DFT results

Calculations on a complex of Ge replacing Al and N replacing O in alpha-Al2O3 with r2SCAN (remark: Ge_Al–N_O(+4) may not be converged) yield a metastable (4+/3+) level relative to the valence band maximum of -0.53 eV.

With HSE06, we obtain for F replacing O in Pt2Bi2O7 (space group Fd-3m, no. 227) (position 8a, x/a = 0.12, y/b = 0.12, z/c = 0.12) (remark: further charges may be stable) a (1+/0) level relative to the valence band maximum of 1.81 eV and a (1+/0) level's depth below the conduction band minimum of 0.28 eV.